Task: estimate the optB86b-vdW on r2SCAN geometries result for a Cr-on-Al substitution (Cr_Al) in cubic AuAl₂ [Fm3̄m] (remark: not checked against measurements).
Answer: solution energy of Cr relative to bulk Cr and bulk Al 1.72 eV

Q: What does optB86b-vdW on r2SCAN geometries give for a Mg-on-vanadium substitution (Mg_V) in trigonal V₂N [P3̄1m] (rich limits set by the pure elements or spontaneous vacancies, ignoring other compounds) (remark: not checked against measurements)?
A: The Mg impurity formation energy in the V-rich limit, referenced to bulk Mg is 1.65 eV and the Mg impurity formation energy in the N-rich limit, referenced to bulk Mg is 0.01 eV.

Task: estimate the PBEsol on r2SCAN geometries result for an excess Mo atom in non-crystalline MgAl₂O₄ (charge 0, mean over cells' lowest sites) (remark: not checked against measurements; a learned potential made the glass).
Answer: formation energy in the Mo-rich limit (bulk Mo reference) 5.40 eV and insertion energy relative to an isolated Mo atom -1.72 eV

Task: estimate the optB86b-vdW on r2SCAN geometries result for Au on N's site in NbN [P-6m2] (remark: not checked against measurements).
Answer: dissolution energy of Au with bulk Au and N₂ as reference states 10.89 eV

Task: estimate the PBEsol on r2SCAN geometries result for an Al-on-Ni substitution (Al_Ni) in cubic Ni₃Si [Pm3̄m] (remark: not checked against measurements).
Answer: solution energy of Al relative to bulk Al and bulk Ni -0.38 eV

Q: What does r²SCAN give for He trapped at a vacancy of C in Ti2AlC [P63/mmc] (He next to 3 Ti, including the vacancy's formation, He taken from He gas, removed C referred to the pure element) (remark: not checked against measurements)?
A: The solution energy without ZPE correction is 5.67 eV and the zero-point-corrected energy of solution ΔE_sol is 5.76 eV.

Q: What does PBEsol on r2SCAN geometries give for Pt on C's site in WC [P-6m2] (rich limits set by the pure elements or spontaneous vacancies, ignoring other compounds) (remark: not checked against measurements)?
A: The Pt impurity formation energy in the W-rich limit, referenced to bulk Pt is 7.75 eV and the Pt impurity formation energy in the C-rich limit, referenced to bulk Pt is 8.24 eV.

Task: estimate the r²SCAN result for a Re-on-Al substitution (Re_Al) in cubic OsAl [Pm3̄m] (remark: not checked against measurements).
Answer: solution energy of Re relative to bulk Re and bulk Al 0.83 eV